DFT results

We ran PBE+U on GaMnF5 (Cmcm) and found that its magnetic moment is 0.00 μB per atom.